tetragonal Sc<sub>3</sub>ZnAlIn (I4/mmm, no. 139) was studied in BEEF-vdW, where its average volume per atom equals 20.3 Å³/atom.

Within r²SCAN, InGa4AlNP5 (Cm) is found to have a formation energy of -0.47 eV/atom.